First-principles data

Crystal, Symmetry, Case, Theory, Remark, Stretching force constant between F and B (the nearest B) [eV/Å²], Stretching force constant between F and P (the nearest P) [eV/Å²], Stretching force constant between F and P (the 2nd nearest P) [eV/Å²], Stretching force constant between F and B (the 2nd nearest B) [eV/Å²], Stretching force constant between F and B (the 3rd nearest B) [eV/Å²]
zinc-blende BP, F-43m, "interstitial F, charge +1", r2SCAN, "rough, as an atom is too loosely held to be harmonic; its structure depends on the supercell's size", 7.8, 12.0, 5.4, 4.2, 3.1